Formula	Case	Method	Mean in-plane Young's modulus of the sheet [N/m]
InF	nanosheet	PBEsol	16.68